Simulation summary

CoCu$_{4}$Ag$_{4}$ in I4/mmm / r2SCAN (remark: not the ground state) / density 9.655 g/cm³ / mean distance to the nearest neighbour 2.626 Å / lattice constant a 8.198 Å / lattice constant c 3.811 Å / mean distance from the Co site to its 12 nearest neighbours 2.756 Å